| Compound | Symmetry | Case | Method | Remark | Result |
|---|---|---|---|---|---|
| A15 AuZr₃ | - | relaxed using the r2SCAN functional | r²SCAN with spin–orbit coupling + Boltzmann transport with a constant relaxation time | the same calculation in r2SCAN missed its lab check on Hall coefficients for a constant mean free path; the mean Hall coefficient's sign depends on the scattering that is assumed | ordinary low-field Hall coefficient R_H at 295 K (negative for electrons) -1.11 ×10⁻¹⁰ m³/C |
| Ta₃B₄ | Immm, #71 | r2SCAN-relaxed structure, a < b < c | PBEsol + Boltzmann transport with a constant mean free path | the same calculation in r2SCAN missed its lab check; a component's sign depends on the scattering that is assumed | ordinary low-field Hall coefficient R_H for B ∥ a at 295 K (negative for electrons) -2.38 ×10⁻¹⁰ m³/C; ordinary low-field Hall coefficient R_H for B ∥ b at 295 K (negative for electrons) 0.022 ×10⁻¹⁰ m³/C; normal Hall coefficient at 295 K in a weak magnetic field parallel to c (negative for n-type conduction) -1.52 ×10⁻¹⁰ m³/C; orientationally averaged weak-field ordinary Hall coefficient at 295 K -1.29 ×10⁻¹⁰ m³/C |
| Cu₄Hf₃Ge₂ | P6̄2m, #189 | relaxed using the r2SCAN functional | LAK + Boltzmann transport with a constant relaxation time | the same calculation in r2SCAN missed its lab check on Hall coefficients for a constant mean free path | ordinary low-field Hall coefficient R_H for B ∥ a at 295 K (negative for electrons) -3.01 ×10⁻¹⁰ m³/C; normal Hall coefficient at 295 K in a weak magnetic field parallel to c (negative for n-type conduction) 5.50 ×10⁻¹⁰ m³/C; orientationally averaged weak-field ordinary Hall coefficient at 295 K -0.172 ×10⁻¹⁰ m³/C |
| La₄B₂CI₅ | C2/m, #12 | r²SCAN geometry, b < c < a setting | LAK + Boltzmann transport with a constant mean free path | the same calculation in r2SCAN missed its lab check; without dispersion, so weakly bound layers or chains may lie too far apart; a component's sign depends on the scattering that is assumed; so anisotropic that a polycrystal's value can lie far from the mean; numerically unsure, as it hardly conducts in one direction | orientationally averaged weak-field ordinary Hall coefficient at 295 K -245 ×10⁻¹⁰ m³/C |
| gamma2-Zn₁₃Co | - | r2SCAN-relaxed structure, c < b < a | HSE06 + Boltzmann transport with a constant mean free path | the same calculation in r2SCAN missed its lab check | orientationally averaged weak-field ordinary Hall coefficient at 295 K 2.46 ×10⁻¹⁰ m³/C |
| Re3P4 | C2/m | r2SCAN structure, axes b < c < a | r²SCAN with spin–orbit coupling + Boltzmann transport with a constant mean free path | the same calculation in r2SCAN missed its lab check; the mean Hall coefficient's sign depends on the scattering that is assumed; so anisotropic that a polycrystal's value can lie far from the mean | orientationally averaged weak-field ordinary Hall coefficient at 295 K 0.045 ×10⁻¹⁰ m³/C |
| CoIn3 | P42/mnm | r2SCAN structure | HSE06 + Boltzmann transport with a constant relaxation time | the same calculation in r2SCAN missed its lab check on Hall coefficients for a constant mean free path; the mean Hall coefficient's sign depends on the scattering that is assumed | ordinary low-field Hall coefficient R_H for B ∥ a at 295 K (negative for electrons) 2.96 ×10⁻¹⁰ m³/C; normal Hall coefficient at 295 K in a weak magnetic field parallel to c (negative for n-type conduction) -10.4 ×10⁻¹⁰ m³/C; orientationally averaged weak-field ordinary Hall coefficient at 295 K -1.49 ×10⁻¹⁰ m³/C |
| A15 V3Sb | Pm-3n | r2SCAN structure | HSE06 + Boltzmann transport with a constant mean free path | the same calculation in r2SCAN missed its lab check; this method found a gap on its coarse mesh, which may be false | ordinary low-field Hall coefficient R_H at 295 K (negative for electrons) -12.2 ×10⁻¹⁰ m³/C |